{"formula": "Ca1 F7 P1", "sg": "P-1", "xc": "DFT (r2SCAN)", "elastic constant C45 [GPa]": -2.6, "elastic constant C46 [GPa]": 4.1, "elastic constant C56 [GPa]": -2.2}